Simulation summary

Ti (P63/mmc), Ru migration by the interstitial mechanism
functional: r2SCAN
m_Ru, lowest-energy state: 0 μ_B
relaxation volume Ω_rel of the lowest-energy state: 15.2 Å3
shortest Ru-Ti distance in the lowest-energy state: 2.31 Å

amorphous Ga-Zn-O with Ga:Zn = 2:1, Ga atom (bonded to 5 O; to 4 O without the defect; 3.66 Å from the defect) at interstitial H (charge -1; as H on metal; nearest metals Ga at 1.6 Å, Zn at 2.5 Å, Zn at 3.0 Å, Zn at 3.1 Å and Zn at 3.2 Å)
functional: r2SCAN
remark: not checked against measurements; a learned potential made the glass; usually not the lowest form at this charge; without the cell's charged background, about 0.2 eV higher per unit of positive charge; with the core hole its sign may differ
Ga 1s XPS binding energy shift (initial-state approximation) referenced to the mean of all Ga sites in the defect-free film: -0.54 eV
ΔEB(Ga 1s, initial state) with respect to the same site in the defect-free cell: -0.49 eV

α-germanium, Ga_Ge–P_Ge center, global-minimum configuration found for each charge state
functional: r2SCAN
isotropic elastic dipole in charge state 0 (positive for lattice expansion): -2.0 eV

the gas-phase ligand exchange Cu(P(CH3)3)(acac) + SiH3N(CH3)2 → Cu(N(CH3)2)(P(CH3)3) + SiH3OC(CH3)(CHC(CH3)(O)), acac: acetylacetonate
functional: PBE0-D3(BJ)//ωB97X-D3(BJ)
remark: not checked against measurements
ΔHr(T = 298 K): 120.6 kJ mol⁻¹

oxygen vacancy in 1:1:4 amorphous In-Ga-Zn oxide (In:Ga:Zn cation ratio), structure 4, 156 atoms per cell
functional: HISS + transition-state theory with r²SCAN prefactors
remark: a learned potential made the glass; not checked against measurements; corrected for the glass's own relaxation
activation energy of diffusion for the defect in the +2 charge state, 100–400 °C: 1.52 eV
log10 of the diffusion pre-exponential factor D0 in cm²/s, charge state +2, 100 to 400 °C: -1.2

elementary step CHNH2* → CHNH* + H* at the Al/Ru-terminated (110) surface of RuAl
functional: harmonic transition-state theory on r²SCAN+rVV10//rev-vdW-DF2
remark: the same calculation in rev-vdW-DF2 missed its lab check on barriers; the slab's lower magnetic state isn't used
log10 of the rate constant of the forward reaction in s⁻¹ at 200 °C: 4.9
log10 of the rate constant of the forward reaction in s⁻¹ at 300 °C: 6.4
log10 of the rate constant of the forward reaction in s⁻¹ at 400 °C: 7.4
300 °C reverse rate constant per site at unit coverages, log10(k/s⁻¹): -1.8

(101) surface of α-cristobalite SiO2 with 4.9 Q³ silanols/nm², band of the O-H stretch of weakly hydrogen-bonded OH bonded to Si and Zr (one mode per cell) at the reacting site after the step Zr-O-H* + HfCl4 → Zr-O-HfCl3* + HCl (earlier: ZrCl4 binds at O-H and loses Cl as HCl, then H2O replaces the grafted group's Cl with OH, releasing HCl (three times)), cell area 1.6 nm²
functional: rev-vdW-DF2
remark: such values missed their lab check in r2SCAN+rVV10; the product may have lower forms
harmonic wavenumber: 3433 1/cm

corundum (aluminum oxide), Ga_Al–V_O center, charge +1, spin 1/2, about C1 symmetry, nucleus: O with 3 Al at 1.85 to 1.98 Å and 1 Ga at 2.03 Å, 2.03 Å from the atom with the most spin
functional: HSE06
remark: this charge is never the stable one
atomic p spin population ρp (PAW sphere): 0.035 electrons

clean monoclinic HfO2(001) slab, F atom (bonded to 2 Hf of the surface; F-surface Hf 2.06 to 2.16 Å) of reacted ClF3 (split into ClF (on O) and 2 × F (on Hf)), surface coverage 0.95 nm⁻²
functional: r²SCAN on r²SCAN+rVV10 geometries
remark: the surface is metastable, as it has a lower form; other products may be lower
Q_Bader of F (ground state): -0.74 e
final-state Bader charge of F, including the core-hole charge: 0.00 e
change in adsorbate Bader electron population from the ground state to the core-hole state (overestimates electron transfer): 0.16

AlH2(hfac) adsorbed on Al/Cu-terminated η2-CuAl(001) (axes b < c < a), hfac: hexafluoroacetylacetonate
functional: RPBE//rev-vdW-DF2
remark: the same calculation in rev-vdW-DF2 missed its lab check on binding energies
Gibbs adsorption energy within the harmonic approximation at 200 °C and 10 Pa: -0.12 eV
Gibbs adsorption energy within the harmonic approximation at 300 °C and 10 Pa: 0.19 eV
Gibbs adsorption energy within the harmonic approximation at 400 °C and 10 Pa: 0.50 eV

bixbyite yttria, Zn_Y, charge +2, spin 3/2, on the Y site with 6 O at a mean 2.28 Å, about C3 symmetry, nucleus: Zn with 3 O at 1.94 Å, part of the defect, 2.91 Å from the atom with the most spin
functional: DD-PBE0 on HSE06 geometries
remark: a lower, rearranged state exists; the ground state is unsure; the isotropic part lacks core polarization
isotropic hyperfine coupling constant of ⁶⁷Zn: -5.85 MHz
⁶⁷Zn anisotropic hyperfine constant b (A∥ = a + 2b): 0.12 MHz

a-InGaZnO (In:Ga:Zn = 3:1:1), O atom (bonded to 1 In and 2 Ga at 1.85 to 2.21 Å), defect-free, melt-quenched sample 6
functional: r²SCAN with semicore states
remark: such values missed their lab check; a learned potential made the glass
¹⁷O quadrupolar coupling constant C_Q: 3.39 MHz

a-InGaZnO (In:Ga:Zn = 2:3:1), Ga atom (neighbours O at 1.76, 1.76 and 1.79 Å; nearest metal Zn at 2.90 Å; 2.37 Å from the defect) at an O vacancy (charge +2; the missing O was bonded to 2 In and 2 Ga; nearest metals Ga at 2.4 Å, In at 2.5 Å, Ga at 2.6 Å, In at 2.9 Å and In at 3.6 Å)
functional: LAK ΔSCF on r²SCAN geometries
remark: not checked against measurements; a learned potential made the glass; without the cell's charged background, about 0.2 eV higher per unit of positive charge
Ga 2p core-level binding energy shift relative to the Ga average in the defect-free film: 0.66 eV

4H-silicon carbide, Al_Si–V_Si center, Si_h–Si_k site pair, M(q = -1) = 2 μ_B, M(q = -2) = 3 μ_B
functional: DD-r²SCAN
remark: the same atoms are lower as another defect; the spin is unsure; may be a broken-symmetry spin state; the pair isn't bound at some charges; such values missed their lab check
vertical luminescence energy for conduction-band electron capture, initial defect charge -1: 1.37 eV
vertical excitation energy from the defect level to the CBM, initial charge state -2: 1.85 eV
vertical emission energy for radiative capture of a hole by the defect in charge state -2: 1.65 eV
vertical photoionization energy for hole emission from charge state -1: 2.13 eV

the gas-phase oxidative addition RhH(PF3)3 + HCl → RhH2Cl(PF3)3
functional: transition-state theory with Eckart tunneling on ωB97M-V//ωB97X-D3(BJ)
remark: this method missed its lab check on rates; may be far slower at low pressure
log10(k∞/cm³ molecule⁻¹ s⁻¹) at 100 °C: -16.6
log10(k∞/cm³ molecule⁻¹ s⁻¹) at 200 °C: -15.9
log10(k∞/cm³ molecule⁻¹ s⁻¹) at 300 °C: -15.5
log10(k∞/cm³ molecule⁻¹ s⁻¹) at 400 °C: -15.2

Rh (rhodium metal) (Fm-3m, No. 225), interstitial N-N pair, 108-site supercell, N–N distance 4.66 Å, no shared host neighbors, each N coordinated by 6 Rh
functional: r2SCAN
excess relaxation volume of the pair over the two separated defects combined: -0.1 Å3
greatest distance moved by a host atom: 0.11 Å
QTAIM atomic charge q(N): -0.88 e
closest N-Rh contact: 1.99 Å